Simulation summary

[r2SCAN meta-GGA] CaGa2As2O7 (R32), neutral missing As atom, simulation box of 36 atoms: average outward movement of the atoms coordinating the defect site = -0.062 angstrom, largest host-atom relaxation distance = 0.410 angstrom
[DFT (PBEsol)] La14InAl (P4/mmm), neutral native In interstitial, pure-element reservoirs, 32-atom supercell: defect formation energy = 0.21 eV
[r2SCAN meta-GGA] Zr3NiCu2Al3 (P31m), Fe-on-Cu substitution, 1 in every 6 substituted: cell parameter a = 6.572 angstrom, c-axis lattice parameter = 3.892 angstrom, ⟨d⟩ from the doped site to its 9 NNs = 2.643 angstrom, atomic volume change ΔΩ/Ω0 = -0.523 %
[r2SCAN+D3(BJ)] Cs2PoAt6(111) surface (Fm-3m), slab thickness = 6.9 Å: calculated energy gap = 1.73 eV